{"formula": "ordered GeSe₀.₇₅S₀.₂₅", "sg": "P1̄, no. 2", "case": "Hf_Ge center, chemically ordered alloy, 2i lattice site, coordination shell of 1 S and 2 Se with mean radius 2.53 Å", "xc": "r2SCAN+rVV10", "remark": "this charge state isn't settled", "minimum Hf–S interatomic distance in charge state 0 [Å]": 2.49, "Hf displacement from the ideal lattice site, charge state 0 [Å]": 0.54}
{"formula": "hafnium substituting for molybdenum next to one hydrogen adatom in free-standing monolayer 2H-MoS₂", "xc": "HSE06", "remark": "the same atoms are lower as another defect; such sites, shapes and spins missed their lab check", "dNN(Hf–S), q = 0 [Å]": 2.48, "net atomic charge of Hf from Bader analysis, charge state 0 [e]": 1.98, "dNN(H–S), q = 0 [Å]": 1.35, "h_H above the outer atomic plane (q = 0) [Å]": 1.27, "net atomic charge of H from Bader analysis, charge state 0 [e]": 0.08, "total spin moment, charge state -1 [μ_B]": 0.0}